Calculated properties

We ran PET-MAD (a learned potential) on a Σ7 twist (0001) grain boundary in Ru with C in hole 1 and found that its segregation energy normalised per defect is -0.678 eV and its grain boundary expansion is 0.240 Å.
When a Σ3(112) Mo GB with S inserted in cavity 1 is calculated with r2SCAN (relaxing), the segregation energy normalised per defect is -1.33 eV, the grain boundary expansion is 1.06 Å and the RA product is 1.394 fΩ m².
We ran PET-MAD (a learned potential) on the Ru(10-12) GB with one S_Ru at the expanded site and another at the compressed site and found that its segregation energy normalised per defect is -0.806 eV, its grain boundary energy is -0.765 J m-2 and its grain boundary expansion is 1.56 Å.
When a Σ11(113) GB in Cu with two C interstitials (sites 1 and 2) is calculated with PET-MAD (a learned potential), the segregation energy normalised per defect is 0.321 eV, the grain boundary energy is 1.32 J m-2 and the grain boundary expansion is 1.19 Å.
When a Σ9(221) boundary in copper with sulfur replacing the host atom at the tightly packed site is calculated with PET-MAD (a learned potential), the segregation energy normalised per defect is -0.242 eV and the grain boundary expansion is 1.03 Å.
When a Σ3(112) GB in Mo with O segregated to the large-volume substitutional site in a 2-fold supercell is calculated with r2SCAN (on a learned potential's structure, mesh ang: 48), the segregation energy normalised per defect is -0.165 eV.
When a (10-11) grain boundary in Ru with vacancies at both the loose site and the tight site is calculated with PET-MAD (a learned potential), the segregation energy normalised per defect is -2.26 eV, the grain boundary energy is 0.4 J m-2 and the grain boundary expansion is 0.0715 Å.
When a Σ13(134) Mo grain boundary with C at interstitial site 1 is calculated with PET-MAD (a learned potential), the segregation energy normalised per defect is -1.56 eV, the grain boundary energy is 0.755 J m-2 and the grain boundary expansion is 0.210 Å.
When the Cu Σ3(111) grain boundary (structure 2, 12-fold supercell) with O at interstitial site 1 is calculated with DFT (r2SCAN), the segregation energy normalised per defect is -0.264 eV, the grain boundary energy is 0.0226 J m-2, the grain boundary expansion is 0.0412 Å and the RA product is 0.2262 fΩ m².
We ran PET-MAD (a learned potential) on a Σ = 11 (332) boundary in molybdenum containing one O interstitial at position 2 and one C interstitial at position 3 and found that its segregation energy normalised per defect is -1.55 eV and its grain boundary expansion is 0.596 Å.
We ran PET-MAD (a learned potential) on a Σ3(111) grain boundary in Cu with a vacancy at the compressed site (2-fold supercell) and found that its segregation energy normalised per defect is -0.141 eV and its grain boundary expansion is 0.655 Å.
When a Σ5 (100) twist grain boundary in Mo with a vacancy at the tight site is calculated with PET-MAD (a learned potential), the segregation energy normalised per defect is -0.63 eV, the grain boundary energy is 2.75 J m-2 and the grain boundary expansion is 0.274 Å.